Calculated properties

formula	method	remark	result
film of tetragonal TaTe4(100) on orthorhombic YCuS2(100)	r²SCAN+rVV10 with HSE06 band edges	this method failed a lab check: a barrier's change between two metals on one substrate	ΦBn 1.78 eV; ΦBp 0.87 eV
P63/mmc V2AlC(0001) on P212121 BaGeO3(001)	r²SCAN+rVV10 with HSE06 band edges	this method failed a lab check: a barrier's change between two metals on one substrate	ΦBn 1.14 eV; ΦBp 4.37 eV
crystalline PdRu on amorphous HfSiO4 with 4.5 O/nm² between them	r2SCAN meta-GGA	a learned potential made the glass; this method failed its lab check	effective metal work function 5.750 eV
cubic Co2FeAl(110) on top of orthorhombic SiB3(110)	r²SCAN+rVV10	this method failed a lab check: work of separation	separation work 3.08 J m⁻²
tetragonal YSi2(001) on top of cubic Ta3Al2C(110)	r²SCAN+rVV10	-	separation work 3.39 J m⁻²; shortest film–substrate distance 2.44 Å; Φ(YSi2) − Φ(Ta3Al2C) 0.51 eV
film of hexagonal YSi2(10-11) on hexagonal CaP(10-10)	r²SCAN+rVV10 with HSE06 band edges	this method failed a lab check: a barrier's change between two metals on one substrate	ΦBn 0.33 eV; ΦBp 0.70 eV
orthorhombic SrNbO3(010) on top of hexagonal MoSe2(0001)	r²SCAN+rVV10	-	shortest film–substrate distance 3.16 Å; interface dipole potential -2.08 eV
orthorhombic CoAsS(010)/tetragonal PbClF(001) heterostructure	r²SCAN+rVV10 with HSE06 band edges	-	valence band offset (CoAsS relative to PbClF) 2.31 eV
Ge/SiGe (Ge fraction 0.03125) heterojunction (substrate: Ge(001))	HSE06 + SOC	-	conduction band offset (Si0.96875Ge0.03125 relative to Ge) -0.748 eV; valence band offset (Ge relative to Si0.96875Ge0.03125) 0.492 eV; theoretical bandgap of Ge 0.716 eV; theoretical bandgap of Si0.96875Ge0.03125 0.460 eV
cubic Dy2O3(110)/cubic Si(110) heterostructure	r²SCAN+rVV10 with HSE06 band edges	4f levels left out	valence band offset (Dy2O3 relative to Si) -3.74 eV; conduction band offset (Dy2O3 relative to Si) 0.63 eV
WSi2/Ga2AsP(001) interface	r²SCAN with HSE06 band edges	this method failed a lab check: a barrier's change between two contacts on one III–V crystal; this method failed a lab check: a barrier's change between two nitrides or other such compounds on Si or Ge	ΦBn 1.19 eV; ΦBp 0.62 eV
β-(Al0.125Ga0.875)2O3/β-(Al0.375Ga0.625)2O3 heterojunction (substrate: β-Ga2O3(010))	a dielectric-dependent hybrid + SOC	this method failed a lab check: barrier for holes	valence band offset (β-(Al0.125Ga0.875)2O3 relative to β-(Al0.375Ga0.625)2O3) 0.018 eV
orthorhombic Bi2SiO5(100)/orthorhombic SrBi2Ta2O9(100) heterostructure	r²SCAN+rVV10 with HSE06 band edges	-	valence band offset (Bi2SiO5 relative to SrBi2Ta2O9) 0.20 eV
rhombohedral AlF3(10-14) on top of tetragonal CuInSe2(110)	r²SCAN+rVV10	-	separation work 0.58 J m⁻²; shortest film–substrate distance 2.23 Å; interface dipole potential 1.38 eV
PbHf0.5Ge0.5O3/BiScO3 heterojunction (substrate: NdScO3(001))	a dielectric-dependent hybrid + SOC	this method failed a lab check: barrier for electrons	conduction band offset (BiScO3 relative to PbHf0.5Ge0.5O3) 0.249 eV
Ca5Au3 on Si(001)	r²SCAN with HSE06 band edges	this method failed its lab check	ΦBn 0.08 eV; ΦBp 1.04 eV
hexagonal Ru(0001) on top of monoclinic NiWO4(120)	r²SCAN+rVV10	this method failed a lab check: work of separation	separation work 1.04 J m⁻²
film of Pd(111) on MgF2(110)	r²SCAN+rVV10	-	interface spacing 2.18 Å
Fm-3m ZrN(100) on P213 RhSi(100)	r²SCAN+rVV10	-	separation work 2.47 J m⁻²; shortest film–substrate distance 2.30 Å; Φ(ZrN) − Φ(RhSi) -2.44 eV
ScSi/Si(001) interface, with Ag segregated at the interface	r²SCAN with HSE06 band edges	this method failed its lab check	ΦBn 0.45 eV; ΦBp 0.67 eV
film of hexagonal Nb4AlC3(0001) on orthorhombic BaH2(100)	r²SCAN+rVV10 with HSE06 band edges	this method failed a lab check: a barrier's change between two metals on one substrate	ΦBn 0.84 eV; ΦBp 3.05 eV
P4/mmm FePt(100) on R3m Sb2TeSe2(0001)	r²SCAN+rVV10	-	shortest film–substrate distance 2.67 Å
film of Au(001) on LaAlO3(10−10)	r²SCAN+rVV10	this method failed a lab check: a work of adhesion's change between two substrates	ideal work of separation (W_sep) 0.86 J m⁻²; work of adhesion (capped at twice the metal surface energy) 0.86 J m⁻²; θc 113 °
film of Na(110) on Y2Si2O7(110)	r²SCAN+rVV10	-	interface spacing 2.06 Å
monoclinic GeS2(001)/orthorhombic YF3(101) heterostructure	r²SCAN+rVV10 with HSE06 band edges	-	valence band offset (GeS2 relative to YF3) 3.61 eV; conduction band offset (GeS2 relative to YF3) -3.24 eV
ZnCdS (Zn fraction 0.375)/ZnSe heterojunction (substrate: GaAs(001))	HSE06 + SOC	-	conduction band offset (ZnSe relative to Zn0.375Cd0.625S) 0.509 eV; valence band offset (Zn0.375Cd0.625S relative to ZnSe) -0.621 eV; theoretical bandgap of Zn0.375Cd0.625S 2.430 eV; theoretical bandgap of ZnSe 2.318 eV
orthorhombic MoO3(100)/cubic Rb2SnCl6(111) heterostructure	r²SCAN+rVV10 with HSE06 band edges	-	valence band offset (MoO3 relative to Rb2SnCl6) -1.78 eV; conduction band offset (MoO3 relative to Rb2SnCl6) -2.35 eV
largely disordered CaRu electrode on a-ZrO2, interfacial oxygen 7 nm⁻²	r²SCAN with HSE06 band edges	a learned potential made the glass; doubtful	ΦBp 4.249 eV
AlGaSb (Al fraction 0.4375)/Zn0.9375Mg0.0625S0.125Te0.875 heterojunction (substrate: GaSb(110))	HSE06 + SOC	-	valence band offset (Al0.4375Ga0.5625Sb relative to Zn0.9375Mg0.0625S0.125Te0.875) 0.756 eV; theoretical bandgap of Al0.4375Ga0.5625Sb 1.107 eV; theoretical bandgap of Zn0.9375Mg0.0625S0.125Te0.875 1.801 eV
InAs/GaAsSb (Sb fraction 0.75) heterojunction (substrate: InAs(001))	HSE06 + SOC	-	conduction band offset (GaAs0.25Sb0.75 relative to InAs) 0.596 eV; valence band offset (InAs relative to GaAs0.25Sb0.75) -0.519 eV; theoretical bandgap of InAs 0.300 eV; theoretical bandgap of GaAs0.25Sb0.75 0.377 eV
tetragonal AgGaTe2(110)/tetragonal CdSnAs2(110) heterostructure	r²SCAN+rVV10 with dielectric-dependent hybrid r²SCAN band edges	not checked against measurements	valence band offset (AgGaTe2 relative to CdSnAs2) -0.03 eV; conduction band offset (AgGaTe2 relative to CdSnAs2) 0.94 eV
film of TiAl(101) on polar orthorhombic hafnia-type HfO2(210)	r²SCAN+rVV10	-	interface spacing 1.91 Å